DFT results

Crystal	Symmetry	System	Functional	Remark	Result
MgPd5Ga2	I4/mmm	cell parameters taken from MgPd5Cd2	PET-MAD-S 1.6 (machine-learned potential)	-	elastic constant C44 48.48 GPa; polycrystalline Poisson's ratio ν (Hill average) 0.317; polycrystalline longitudinal sound velocity 3.852 km/s; aggregate shear-wave velocity VS 1.994 km/s; Debye temperature ΘD from the average sound velocity 263.1 K
InCoS2	R-3m	cell parameters taken from AuCoS2	MACE-MPA-0 (machine-learned potential)	doubtful: a control may not isolate what it is meant to, or may not be quite as described	elastic constant C44 -5.20 GPa
CdMg3Se2Te2	R3m	-	MACE-MPA-0 (machine-learned potential)	-	elastic constant C44 12.47 GPa; polycrystalline Poisson's ratio ν (Hill average) 0.339; polycrystalline longitudinal sound velocity 3.865 km/s; aggregate shear-wave velocity VS 1.909 km/s; Debye temperature ΘD from the average sound velocity 202.2 K
TaW2Mo3	I4/mmm	-	PET-MAD-S 1.6 (machine-learned potential)	-	elastic constant C44 95.62 GPa; polycrystalline Poisson's ratio ν (Hill average) 0.301; polycrystalline longitudinal sound velocity 4.871 km/s; aggregate shear-wave velocity VS 2.600 km/s; Debye temperature ΘD from the average sound velocity 342.1 K
Hf3Ga2	P4/mbm	-	PET-OMat-S (machine-learned potential)	-	elastic constant C44 98.12 GPa; polycrystalline Poisson's ratio ν (Hill average) 0.271; polycrystalline longitudinal sound velocity 4.267 km/s; aggregate shear-wave velocity VS 2.391 km/s; Debye temperature ΘD from the average sound velocity 294.9 K
CaRuFeP2	I-4m2	-	PET-OMat-S (machine-learned potential)	-	elastic constant C44 73.55 GPa; polycrystalline Poisson's ratio ν (Hill average) 0.172; polycrystalline longitudinal sound velocity 5.763 km/s; aggregate shear-wave velocity VS 3.626 km/s; Debye temperature ΘD from the average sound velocity 477.3 K
Ca6IrO	P-31m	-	GGA-PBEsol	-	elastic constant C44 5.77 GPa; polycrystalline Poisson's ratio ν (Hill average) 0.341; polycrystalline longitudinal sound velocity 3.415 km/s; aggregate shear-wave velocity VS 1.676 km/s; Debye temperature ΘD from the average sound velocity 178.8 K
Ti4VAl3	I4/mmm	-	GGA-PBEsol	-	elastic constant C44 102.6 GPa; polycrystalline Poisson's ratio ν (Hill average) 0.330; polycrystalline longitudinal sound velocity 6.706 km/s; aggregate shear-wave velocity VS 3.380 km/s; Debye temperature ΘD from the average sound velocity 453.0 K
BaPbCl	R-3m	-	vdW-DF3-opt1	-	elastic constant C44 20.63 GPa; polycrystalline Poisson's ratio ν (Hill average) 0.313
ZnCN2	P63/mmc	-	PET-MAD-S 1.6 (machine-learned potential)	-	elastic constant C44 17.37 GPa; polycrystalline Poisson's ratio ν (Hill average) 0.361
YPd2Sb	P63/mmc	-	PET-OMat-S (machine-learned potential)	-	elastic constant C44 36.33 GPa; polycrystalline Poisson's ratio ν (Hill average) 0.344; polycrystalline longitudinal sound velocity 4.136 km/s; aggregate shear-wave velocity VS 2.018 km/s; Debye temperature ΘD from the average sound velocity 246.5 K
GeSi3	P-4m2	-	GFN1-xTB (tight binding)	-	elastic constant C44 52.39 GPa; polycrystalline Poisson's ratio ν (Hill average) 0.274; Vickers hardness predicted by an empirical model 6.503 GPa; polycrystalline longitudinal sound velocity 6.925 km/s; aggregate shear-wave velocity VS 3.862 km/s; Debye temperature ΘD from the average sound velocity 453.1 K
LaAuPb	P63mc	-	SevenNet-l3i5 (machine-learned potential)	-	elastic constant C44 25.94 GPa; polycrystalline Poisson's ratio ν (Hill average) 0.371; polycrystalline longitudinal sound velocity 2.793 km/s; aggregate shear-wave velocity VS 1.264 km/s; Debye temperature ΘD from the average sound velocity 140.1 K
HfSn4S4Se6	P3m1	-	PET-OMat-S+D3(BJ) (machine-learned potential)	-	elastic constant C44 8.42 GPa; polycrystalline Poisson's ratio ν (Hill average) 0.248
Ti3Mo2Al	P4/mmm	-	MACE-MPA-0 (machine-learned potential)	-	elastic constant C44 25.43 GPa; polycrystalline Poisson's ratio ν (Hill average) 0.373; polycrystalline longitudinal sound velocity 5.627 km/s; aggregate shear-wave velocity VS 2.534 km/s; Debye temperature ΘD from the average sound velocity 336.7 K
Pb2LaTaO6	R-3	-	MACE-MPA-0 (machine-learned potential)	-	elastic constant C44 41.29 GPa; polycrystalline Poisson's ratio ν (Hill average) 0.345; polycrystalline longitudinal sound velocity 4.075 km/s; aggregate shear-wave velocity VS 1.982 km/s; Debye temperature ΘD from the average sound velocity 263.2 K